DFT (r2SCAN) gives HfZrO$_4$ (P4/nbm, tetragonal) a mean atoms-in-molecules (AIM) basin volume for Hf of 9.7 Å³, a mean atoms-in-molecules (AIM) basin volume for Zr of 9.8 Å³ and a mean atoms-in-molecules (AIM) basin volume for O of 11.7 Å³. DFT (r2SCAN) gives Zn$_4$AsNCl$_2$ (I-4, tetragonal) an enthalpy of formation of -0.60 eV atom⁻¹. r2SCAN+U+rVV10 gives Tl$_3$FeCl$_6$ (Cmc2$_1$, orthorhombic) a shortest Fe–Cl bond length of 2.19 Å and a shortest Tl–Cl bond length of 2.88 Å. DFT (r2SCAN) predicts that Mg$_6$Ni$_2$In (Immm, orthorhombic) has a Ni-3d N(E$_F$) per eV per Ni atom of 0.55, an In-5s N(E$_F$) per eV per In atom of 0.052 and an In-5p N(E$_F$) per eV per In atom of 0.55. DFT (r2SCAN) predicts that Cu$_4$TeSe$_2$S (I-4, tetragonal) has a real dielectric function ε$_1$(633 nm) of -5.9 and an imaginary relative permittivity (2nk) at 633 nm of 1.5. DFT (r2SCAN) predicts that Ti4SiC2S (P-6m2) has a shortest Ti–C bond length of 2.14 Å, a shortest Ti–S bond length of 2.48 Å and a shortest Ti–Si bond length of 2.69 Å. HSE06+SOC gives BiPd$_2$O$_4$ (P-1, triclinic) an electron effective mass of 1.30 m0. r2SCAN+rVV10 predicts that GaBi (P2$_1$/m, monoclinic) has an average QTAIM charge of Ga of 0.03 e and an average QTAIM charge of Bi of -0.03 e. r2SCAN+rVV10 predicts that Rb2IrBr4F2 (I4/mmm) has a spontaneous magnetization of 0.047 T. DFT (r2SCAN) gives Sc2Ni2Au (P4/mbm) a real dielectric function ε$_1$(633 nm) of -2.3 and an imaginary relative permittivity (2nk) at 633 nm of 18. DFT (r2SCAN) predicts that Mg$_2$AgGa$_2$Al$_2$ (C2/m, monoclinic) has a second-order elastic constant C$_{11}$ of 60.5 GPa, a second-order elastic constant C$_{12}$ of 53.3 GPa, a second-order elastic constant C$_{13}$ of 57.7 GPa, a second-order elastic constant C$_{22}$ of 109 GPa, a second-order elastic constant C$_{23}$ of 41.5 GPa and a second-order elastic constant C$_{33}$ of 96.5 GPa. DFT (r2SCAN) gives CeBiPuO$_2$ (I4mm, tetragonal) a DOS at E$_F$ of 0.89 per eV per atom. r2SCAN+rVV10 shifted to the HSE06 gap gives NaBiCd$_2$Cl$_8$ (P2/m, monoclinic) a threshold energy for direct absorption of 1 per micrometer of 4.18 eV, a calculated optical absorption onset relative to E$_g$ of 0.18 eV, a threshold energy for direct absorption of 10 per micrometer of 4.27 eV, an absorption coefficient at 589 nm from direct transitions of 0.00 per μm and an ideal solar conversion efficiency of a 0.5 micron thick PV cell without phonon-assisted absorption of 0.0 %. r2SCAN+rVV10 gives MgHgUI$_6$ (P312, trigonal) a m*$_{DOS}$ (electrons) of 7.9 m0, an effective density of states at the conduction band edge at 300 K of 5.6e+20 cm^-3, an energy separation to the next conduction band of the same spin of 0.01 eV, an opposite-spin CB edge relative to the overall CB minimum of 1.00 eV, a m$_h$ of 0.73 m0 and a m$_h$* (DOS) of 0.48 m0. DFT (r2SCAN) gives MgZnAl2 (I-4m2) a shortest Mg–Al bond length of 2.87 Å, a shortest Mg–Zn bond length of 2.87 Å and a shortest Zn–Al bond length of 2.87 Å. DFT (r2SCAN) gives K$_2$TiO$_3$ (Cmcm, orthorhombic) a rate of change of the band gap with pressure of -3.1 meV/GPa, a calculated band gap volume deformation potential of 0.19 eV, a calculated V(∂E$_g$^dir/∂V) of 0.19 eV and a bulk modulus −V(∂P/∂V) of 60.4 GPa. DFT (r2SCAN) predicts that 99Ru Mössbauer spectroscopy of YRuGa (Pnma, orthorhombic) has an isomer shift (IS) at the Ru site relative to Ru metal of -0.27 mm/s, a quadrupole coupling eQV_zz at the Ru site of 0.52 mm/s, a ruthenium electric field gradient (V$_{zz}$) of 6.70 ×10²¹ V/m² and a (V$_{xx}$ − V$_{yy}$)/V$_{zz}$ at the Ru site of 0.09. DFT (r2SCAN) predicts that Cs$_4$ZnSb$_2$ (R-3m, rhombohedral) has a r2SCAN band gap before spin-orbit correction of 1.32 eV. DFT (r2SCAN) predicts that Ni2PdSe4 (P-1) has a V/N of 18.4 Å^3/atom. DFT (r2SCAN) predicts that RbLiHfF$_6$ (P-31c, trigonal) has an E above hull of 29 meV per atom, a cohesion energy of 5.23 eV atom⁻¹, a crystallographic density D$_x$ of 4.17 g cm⁻³ and a formation energy with SOC of -3.677 eV atom⁻¹. r2SCAN+rVV10 gives NaCdBi (P63mc) a DOS at E$_F$ of 0.014 per eV per atom. DFT (r2SCAN) predicts that Cs$_2$KCo(CN)$_6$ (P2$_1$/c, monoclinic) has an incompressibility of 17 GPa. r2SCAN+U predicts that NaCuCrCl$_6$ (C2, monoclinic) has a separation of the two highest valence bands in the VBM spin channel of 0.37 eV. DFT (r2SCAN) predicts that AgF$_3$ (Im-3, cubic) has an average QTAIM charge of Ag of 1.65 e and an average QTAIM charge of F of -0.55 e.